Within HISS, Al on Ga's site with added H near the interface of amorphous SiO2 on amorphous InGaZnO4 (6.4 Å into the amorphous InGaZnO4 from interface 1) (remark: one site in one model; not checked against measurements) is found to have an energy of reaction for passivation, atoms referenced to H<sub>2</sub> molecules, Fermi energy at midgap of a-InGaZnO<sub>4</sub> (negative = exothermic) of -2.07 eV. Ti on Ga's site with added H near the interface of amorphous HfO2 on amorphous InGa3Zn2O8 (3.0 Å into the amorphous InGa3Zn2O8 from interface 1) was studied in r2SCAN meta-GGA (remark: one site in one model; includes a wider rearrangement of the stack; not checked against measurements), where its energy of reaction for passivation, atoms referenced to H<sub>2</sub> molecules, Fermi energy at midgap of a-InGa<sub>3</sub>Zn<sub>2</sub>O<sub>8</sub> (negative = exothermic) equals -1.76 eV. Within HISS, As on Ga's site with added H near the interface of Al2O3 on As-terminated In0.5Ga0.5As(001) (8.3 Å into the In0.5Ga0.5As from interface 1, the upper As-terminated (001) face of In0.5Ga0.5As against Al2O3) (remark: one site in one model; the passivant doesn't stay bonded at the defect; not checked against measurements) is found to have a ΔE(passivation) with H<sub>2</sub> molecules as the source or sink of atoms, for ε<sub>F</sub> at midgap in In<sub>0.5</sub>Ga<sub>0.5</sub>As (negative values exothermic) of 0.08 eV. Within r2SCAN meta-GGA, V_O with added H near the a-Al<sub>2</sub>O<sub>3</sub>/a-InGaZnO<sub>4</sub> interface (in the amorphous Al<sub>2</sub>O<sub>3</sub>, 2.0 Å away from interface 2) (remark: one site in one model; a lower structure may be missing; the passivant doesn't stay bonded at the defect; a nearby site is lower; a lower state of another sort isn't counted; includes a wider rearrangement of the stack; not checked against measurements) is found to have an energy of reaction for passivation, atoms referenced to H<sub>2</sub> molecules, Fermi energy at midgap of a-InGaZnO<sub>4</sub> (negative = exothermic) of -1.34 eV. silicon substituting for gallium together with added hydrogen near the amorphous HfO<sub>2</sub>/amorphous InGaZnO<sub>4</sub> interface (in the amorphous InGaZnO<sub>4</sub>, 2.8 Å away from interface 1) was studied in r2SCAN meta-GGA (remark: one site in one model; includes a wider rearrangement of the stack; not checked against measurements), where its energy of reaction for passivation, atoms referenced to H<sub>2</sub> molecules, Fermi energy at midgap of a-InGaZnO<sub>4</sub> (negative = exothermic) equals -1.43 eV. Within HSE06 hybrid DFT, a Si vacancy with added 2 H near the interface of SiO2 on 4H-SiC(11-20) (2.3 Å on the 4H-SiC side of interface 1) (remark: one site in one model; the defect moves or rebonds away from this site; not checked against measurements) is found to have a passivation reaction energy referenced to H<sub>2</sub> molecules, with the Fermi level at midgap of 4H-SiC (negative = exothermic) of -2.18 eV. Within HISS, a Si dangling bond (backed by three N) with added H near the interface of SiO2 on Si3N4 (2.0 Å into the amorphous Si3N4 from interface 1) (remark: one site in one model; a lower structure may be missing; not checked against measurements) is found to have an energy of reaction for passivation, atoms referenced to H<sub>2</sub> molecules, Fermi energy at midgap of a-Si<sub>3</sub>N<sub>4</sub> (negative = exothermic) of -1.92 eV. an N dangling bond (back-bonded to two Si atoms) with added H near the Si<sub>2</sub>N<sub>2</sub>O/Si(001) interface (in the amorphous Si<sub>2</sub>N<sub>2</sub>O, 3.2 Å away from interface 2) was studied in HSE06 hybrid DFT (remark: one site in one model; a lower structure may be missing; not checked against measurements), where its passivation energy relative to H<sub>2</sub> molecules (negative if exothermic) with the Fermi level at Si midgap equals -2.19 eV. Within r2SCAN meta-GGA, Hf on In's site with added H near the interface of amorphous Al2O3 on bixbyite In2O3(001) (3.7 Å into the bixbyite In2O3 from interface 1) (remark: one site in one model; not checked against measurements) is found to have a reaction energy of defect passivation against H<sub>2</sub> molecules, with E<sub>F</sub> half the band gap below the conduction band edge of bixbyite-structured In<sub>2</sub>O<sub>3</sub> (negative for an exothermic reaction) of -0.61 eV. Within HSE06 hybrid DFT, a Si dangling bond (backed by three Si, a model of the Pb1 centre) with added H near the interface of nitrided SiO2 on Si(001) (0.6 Å into the Si from interface 2) (remark: one site in one model; a lower structure may be missing; this method missed its lab check) is found to have a passivation energy relative to H<sub>2</sub> molecules (negative if exothermic) with the Fermi level at Si midgap of -1.24 eV. V_O with added H near the a-Al<sub>2</sub>O<sub>3</sub>/a-In<sub>3</sub>GaZn<sub>2</sub>O<sub>8</sub> interface (in the amorphous In<sub>3</sub>GaZn<sub>2</sub>O<sub>8</sub>, 0.6 Å away from interface 2) was studied in HISS (remark: one site in one model; a lower structure may be missing; the passivant doesn't stay bonded at the defect; not checked against measurements), where its energy of reaction for passivation, atoms referenced to H<sub>2</sub> molecules, Fermi energy at midgap of a-In<sub>3</sub>GaZn<sub>2</sub>O<sub>8</sub> (negative = exothermic) equals -1.48 eV. aluminum substituting for zinc together with added hydrogen near the amorphous HfO<sub>2</sub>/amorphous InGaZn<sub>4</sub>O<sub>7</sub> interface (in the amorphous InGaZn<sub>4</sub>O<sub>7</sub>, 6.8 Å away from interface 1) was studied in HISS (remark: one site in one model; not checked against measurements), where its energy of reaction for passivation, atoms referenced to H<sub>2</sub> molecules, Fermi energy at midgap of a-InGaZn<sub>4</sub>O<sub>7</sub> (negative = exothermic) equals -1.31 eV. Within r2SCAN meta-GGA, an N dangling bond (backed by three Ga) with added H near the interface of SiO2 on the polar faces of GaN (in the GaN, 1.1 Å away from interface 2 with SiO<sub>2</sub>, nitrogen face (000-1)) (remark: one site in one model; a lower structure may be missing; not checked against measurements) is found to have a ΔE(passivation) with H<sub>2</sub> molecules as the source or sink of atoms, for ε<sub>F</sub> at midgap in GaN (negative values exothermic) of -2.58 eV. tin substituting for zinc together with added hydrogen near the amorphous Al<sub>2</sub>O<sub>3</sub>/amorphous InGaZn<sub>4</sub>O<sub>7</sub> interface (in the amorphous InGaZn<sub>4</sub>O<sub>7</sub>, 0.3 Å away from interface 1) was studied in HISS (remark: one site in one model; its depth differs with its charge; not checked against measurements), where its energy of reaction for passivation, atoms referenced to H<sub>2</sub> molecules, Fermi energy at midgap of a-InGaZn<sub>4</sub>O<sub>7</sub> (negative = exothermic) equals -1.44 eV. Within r2SCAN meta-GGA, nitrogen substituting for oxygen together with added hydrogen near the amorphous HfO<sub>2</sub>/amorphous In<sub>3</sub>GaZn<sub>2</sub>O<sub>8</sub> interface (in the amorphous In<sub>3</sub>GaZn<sub>2</sub>O<sub>8</sub>, 6.4 Å away from interface 1) (remark: one site in one model; includes a wider rearrangement of the stack; the passivant doesn't stay bonded at the defect; not checked against measurements) is found to have an energy of reaction for passivation, atoms referenced to H<sub>2</sub> molecules, Fermi energy at midgap of a-In<sub>3</sub>GaZn<sub>2</sub>O<sub>8</sub> (negative = exothermic) of -1.40 eV. Within r2SCAN meta-GGA, an N dangling bond (backed by three Ga) with added H near the interface of Al2O3 on GaN(0001) (in the GaN, 1.3 Å away from interface 2 with Al<sub>2</sub>O<sub>3</sub>, nitrogen face (000-1)) (remark: one site in one model; a lower structure may be missing; not checked against measurements) is found to have a ΔE(passivation) with H<sub>2</sub> molecules as the source or sink of atoms, for ε<sub>F</sub> at midgap in GaN (negative values exothermic) of -2.24 eV.